When BaH6IrNa in F-43m is calculated with r²SCAN, the enthalpy of formation is -0.6 eV per atom.

When O48Pt7SnSr8Te8 in P312 is calculated with r²SCANh, the enthalpy of formation is -1.6 eV per atom.